Computed values

α-cristobalite SiO2(101) slab terminated by 2.4 Me3SiO and 2.4 OH groups per nm² of surface, F atom (bonded to B; one of 3 alike) of intact adsorbed BF3, at a coverage of 0.61/nm² by PBEsol ΔSCF on r2SCAN+rVV10 geometries (remark: not checked against measurements; one of several forms of this termination) → F 1s binding energy minus that of F bonded to B in gaseous BF3 -3.25 eV
bare monoclinic HfO2(-111), F atom (in F5W; bonded to W, and to Hf of the surface; one of 2 alike) of reacted WF6 (split into F5W (on Hf and O) and F (on Hf)), coverage 0.76 per nm² by PBEsol ΔSCF on r2SCAN+rVV10 geometries (remark: not checked against measurements; other products may be lower) → F 1s binding energy minus that of F bonded to W in gaseous WF6 -3.70 eV
bare α-Al2O3(0001), F atom (bonded to C; one of 2 alike) of intact adsorbed CF3COOH, coverage 0.73 per nm² by HSE06 ΔSCF on r2SCAN+rVV10 geometries (remark: not checked against measurements; at best metastable, as a reacted form is lower; a bond of the surface opens) → F 1s binding energy minus that of F bonded to C in gaseous CF3COOH -0.88 eV
monoclinic InGaZnO4 in P2/m, W-F pair (W_In–F_i), Ga and Zn ordered in rows, charge +2, on the In site with 6 O at 2.17 to 2.23 Å, atom: F with 2 In at 2.18 to 2.23 Å, 2 Zn at 2.18 to 2.65 Å and 6 O at 2.24 to 2.62 Å, part of the defect by PBEsol ΔSCF on r2SCAN geometries (remark: such values missed their lab check, which had only other elements) → F 1s BE shift referenced to the fluorine-on-oxygen defect with charge +1 -1.06 eV
diamond cubic Si in Fd-3m, N on Si's site next to interstitial F, charge 0, atom: F with 1 Si at 1.62 Å, part of the defect by HSE06 ΔSCF on r2SCAN geometries (remark: such values missed their lab check, which had only other elements; one k-point can split like atoms by about 0.3 eV) → ΔEB(F 1s) relative to F_i (q = +1) -2.45 eV
uncovered (111) face of CoSi2 with a terminal silicon–cobalt–silicon trilayer, F atom (bonded to Ti, and to Si of the surface; one of 2 alike) of intact adsorbed TiF4, at a coverage of 0.91/nm² by PBEsol ΔSCF on r2SCAN+rVV10 geometries (remark: not checked against measurements) → F 1s core-level shift (CLS) from F bound to Ti in gas-phase TiF4 after conversion to the vacuum scale by adding the adsorbate-free surface's work function -2.01 eV
β-Si3N4(0001) with 6.0 F and 6.0 NH per nm², F atom (bonded to N of the surface) of reacted F2 (split into F (on N) and F (on Si)), at a coverage of 0.67/nm² by HSE06 ΔSCF on r2SCAN+rVV10 geometries (remark: not checked against measurements; other products may be lower; less sure, as electrons probably drifted into a level that the hole pulls down) → F 1s binding energy minus that of F bonded to F in gaseous F2 -5.79 eV